## Ge₅C(100) surface (Imm2, orthorhombic), 5.7-Å-thick slab
PBE results
mean distance to the nearest neighbour: 2.163 Å
distance between the film's outermost nuclei: 4.755 Å
shortest distance between two atoms: 1.914 Å

## Hf₂Zr₂CN₃ (R3m, rhombohedral)
PET-OMat-S (machine-learned potential) results
lowest optical phonon at the zone centre (negative if imaginary): 87.32 cm⁻¹